DFT results

## wurtzite AlN in P63mc, interstitial Zn, charge +2
HSE06 (partly with r2SCAN force constants) + T-matrix results
remark: not checked against measurements; the defect's scattering is probably a little low; a charged defect's resonance can depend on the cell's size
minimum resonant phonon-scattering frequency, sharp or broad, from the phase shifts δ(ω): 3.0 THz

## Si(100)-(2×1), with one OH and one H on each dimer, and every OH on the same side of the row, those unreacted O-H bonds that were held in place (3 per cell) around the step O-H* + SiMe3(NMe2) → O-SiMe3* + HNMe2, 1.2 nm² cell
finite-field PBEsol results
remark: not checked against measurements; each bond is taken as a local mode
integrated molar absorption coefficient summed over their IR stretching bands (before the step, field normal to the surface): 51 km/mol

## amorphous ternary oxide containing indium and gallium in a mole ratio of 1 to 1, In atom (bonded to 5 O; 3.34 Å from the defect) at an O vacancy holding two H (charge 0; as two H on metals; the missing O was bonded to 2 In and 1 Ga; nearest metals Ga at 1.7 Å, In at 2.2 Å, In at 2.2 Å, In at 3.6 Å and Ga at 3.7 Å)
HSE06 on r2SCAN geometries results
remark: such values missed their lab check, which had only other elements; a learned potential made the glass
¹¹⁵In nuclear quadrupole coupling constant (C_Q): 166 MHz

## iridium monosilicide in Pnma, vacancy-assisted K migration, substitutional on the Si site, paired with a Si vacancy, b < a < c setting
optB86b-vdW on r2SCAN geometries results
remark: not checked against measurements; may not be converged with the cell's size; the host rearranges differently round the pair and the lone vacancy; in the lowest pair an atom of Ir has filled the Si vacancy and left its own site empty
solute–vacancy binding energy (positive = attractive): 2.32 eV

## freestanding Hf0.5Zr0.5O2 membrane with (101) faces and 8 cation layers, derived from the polar oIII polymorph (Pca2_1), polar along c, Hf and Zr ordered in alternate layers, after adsorption of 1 HCl on each face of the 37 Å² cell
r2SCAN+rVV10 results
remark: not checked against measurements; it may have no barrier to the lower form; only metastable
mean metal–ligand bond distance ⟨d⟩ in metal layer 7 numbered from the positive polar face: 2.114 Å
mean metal–ligand bond distance ⟨d⟩ in metal layer 8 numbered from the positive polar face: 2.125 Å

## CuAu-ordered GaAlAs2 in P-4m2, Co in an interstitial position (Co_i), ordered alloy
r2SCAN with HSE06 band edges results
remark: a lower state may be missing; a further charge may be stable
maximum stable charge state: 1 e

## cation-codoped polar orthorhombic Hf0.5Zr0.5O2 containing Si (3.12% of cation sites) and Ce (3.12% of cation sites), all stresses relaxed to zero, one SQS model Hf15Zr15SiCeO64, homogeneous (not domain-wall) switching with polar and spacer layers swapped
r2SCAN+rVV10 results
remark: not checked against measurements; another path to the same state is lower
transition-state energy for polarization switching, relative to the initial polar state: 81.4 meV per formula unit

## P21/c monoclinic phase of Hf0.5Zr0.5O2 with La dopants on 12.5% of cation sites and Mo co-dopants on 6.25%, no applied stress, one SQS realization with cell contents Hf13Zr13La4Mo2O64
r2SCAN+rVV10 results
remark: not checked against measurements; the monoclinic phase is strongly distorted
Hill-averaged bulk modulus: 146 GPa
arithmetic mean of the Voigt and Reuss shear moduli: 62 GPa